ωB97M-V//ωB97X-D3(BJ) run on AlCl2(NH3) → AlCl2 + NH3 (gas phase) (remark: not checked against measurements) finished: ΔE_diss(0 K) = 1.12 eV
B2GP-PLYP-D3(BJ)//ωB97X-D3(BJ) run on gas-phase dissociation n-C4H10 → nBu + H, parent molecule: butane (remark: not checked against measurements) finished: ΔE_diss(0 K) = 4.20 eV
B2GP-PLYP-D3(BJ)//ωB97X-D3(BJ) run on SnH3(NiPr2) → SnH3 + NiPr2 (gas phase) (remark: not checked against measurements) finished: ΔE_diss(0 K) = 2.57 eV
B2GP-PLYP-D3(BJ)//ωB97X-D3(BJ) run on gas-phase dissociation SnH2(tBu) → SnH(tBu) + H (remark: not checked against measurements) finished: ΔE_diss(0 K) = 1.94 eV
B2GP-PLYP-D3(BJ)//ωB97X-D3(BJ) run on the gas-phase dissociation SnMeF3 → SnF3 + CH3 (remark: not checked against measurements) finished: ΔE_diss(0 K) = 3.02 eV
PBE0-D3(BJ)//ωB97X-D3(BJ) run on gas-phase dissociation ZrCpH → ZrH + Cp (remark: not checked against measurements; a ground state's spin is unsure) finished: ΔE_diss(0 K) = 4.63 eV
r2SCAN-D4//ωB97X-D3(BJ) run on cleavage of the CrF4–F bond in gas-phase CrF5 (remark: not checked against measurements) finished: ΔE_diss(0 K) = 2.01 eV
ωB97M-V//ωB97X-D3(BJ) run on Mo(C2H4)(CO)4 → Mo(CO)4 + C2H4 (gas phase) (remark: not checked against measurements) finished: ΔE_diss(0 K) = 1.29 eV
CCSD(T)//ωB97X-D3(BJ) run on cleavage of the MoHF–H bond in gas-phase MoH2F (remark: not checked against measurements) finished: ΔE_diss(0 K) = 2.56 eV
r2SCAN-D4//ωB97X-D3(BJ) run on gas-phase dissociation InEtCl → InEt + Cl (remark: not checked against measurements) finished: ΔE_diss(0 K) = 3.14 eV
PBE0-D3(BJ)//ωB97X-D3(BJ) run on the gas-phase dissociation W(CO)3 → W(CO)2 + CO (remark: not checked against measurements) finished: ΔE_diss(0 K) = 2.98 eV
ωB97M-V//ωB97X-D3(BJ) run on Si2HCl5 → SiCl3 + SiHCl2 (gas phase), parent molecule: pentachlorodisilane (remark: not checked against measurements) finished: ΔE_diss(0 K) = 3.32 eV
CCSD(T)//ωB97X-D3(BJ) run on gas-phase dissociation NHSiMe3 → (CH3)3SiN + H, parent molecule: trimethylsilylaminyl radical (remark: not checked against measurements) finished: ΔE_diss(0 K) = 4.08 eV
B2GP-PLYP-D3(BJ)//ωB97X-D3(BJ) run on cleavage of the Si(SiCl3)–Cl bond in gas-phase Si(SiCl3)Cl (remark: not checked against measurements) finished: ΔE_diss(0 K) = 4.18 eV
r2SCAN-D4//ωB97X-D3(BJ) run on cleavage of the Mo(NH2)–F bond in gas-phase MoF(NH2) (remark: not checked against measurements; a structure keeps a stray imaginary mode) finished: ΔE_diss(0 K) = 5.60 eV
CCSD(T)//ωB97X-D3(BJ) run on cleavage of the AlBr2(CO)–Br bond in gas-phase AlBr3(CO) (remark: not checked against measurements) finished: ΔE_diss(0 K) = 4.38 eV